1. freestanding HfO$_{2}$ membrane with (001) faces and 4 cation layers, derived from the polar oIII polymorph (Pca2_1), polar axis c, bare, faces named by its polarization as cut: HSE06 on r2SCAN+rVV10 geometries (remark: not checked against measurements; the film left that phase as it relaxed, and what it became depends on the search) excess energy per surface area (mean of both faces, relative to the crystal) 1.433 J/m², energy relative to the bulk monoclinic (P21/c) phase 658.4 meV per cation, vacuum level at the polarization's positive face minus that at its negative face 0.00 eV
2. freestanding ZrO$_{2}$ membrane with (011) faces and 8 cation layers, derived from the polar oIII polymorph (Pca2_1), polar axis c, with 3 × (O replaced by NH) on each face per 38 Å² cell: PBEsol on r2SCAN+rVV10 geometries (remark: not checked against measurements; includes the effect of the field from its faces' net charge; it may have no barrier to the lower form; only metastable) excess energy per surface area (mean of both faces, relative to the crystal and free NH3 and H2O at 0 K) 2.732 J/m², energy relative to the bulk monoclinic (P21/c) phase and free NH3 and H2O at 0 K 858.7 meV per cation